Calculated properties

r2SCAN gives O at the Σ3 (111)[1-10] symmetric tilt grain boundary in bcc Mo (substituting for Mo 1.3 Å from the boundary plane, one solute atom per 0.69 nm²) (remark: this method missed its lab check) a segregation energy from an interstitial site in bulk Mo (negative if bound) of -1.77 eV.